First-principles data

[r²SCAN] Ag3Ga2AlSe6 (I-4): rms atomic displacement of silver per Cartesian direction at 0 K = 0.056 angstrom, rms atomic displacement of gallium per Cartesian direction at 0 K = 0.045 angstrom, rms atomic displacement of aluminum per Cartesian direction at 0 K = 0.053 angstrom, rms atomic displacement of selenium per Cartesian direction at 0 K = 0.045 angstrom
[r²SCAN] PtLa (Cmcm, orthorhombic): rms atomic displacement of lanthanum per Cartesian direction at 0 K = 0.038 angstrom, rms atomic displacement of platinum per Cartesian direction at 0 K = 0.037 angstrom
[r²SCAN] In₂RuLi (Fm3̄m, cubic): rms atomic displacement of lithium per Cartesian direction at 0 K = 0.088 angstrom, rms atomic displacement of ruthenium per Cartesian direction at 0 K = 0.040 angstrom, rms atomic displacement of indium per Cartesian direction at 0 K = 0.038 angstrom
[r²SCAN+rVV10] Bi₂Sr₅O₂ (P4/mmm, tetragonal): rms atomic displacement of strontium per Cartesian direction at 0 K = 0.045 angstrom, rms atomic displacement of bismuth per Cartesian direction at 0 K = 0.036 angstrom, rms atomic displacement of oxygen per Cartesian direction at 0 K = 0.063 angstrom